DFT results

## gaseous PdO2, name: palladium dioxide
ωB97X-D3(BJ) results
remark: a ground state's spin is unsure
shortest distance from the central palladium atom to a ligand oxygen atom: 1.771 Å
largest Pd–O separation between centre and ligand: 1.846 Å
angle O-Pd-O: 180 deg